Calculations on ordered Bi2TeO8ICl (space group Cc, #9) with DFT (r2SCAN) yield a splitting of the top two valence bands of 0.00 eV.

With r2SCAN+rVV10, we obtain for the rubidium neodymium telluride RbNdTe2 (space group R-3m, #166) a splitting of the top two valence bands of 0.00 eV.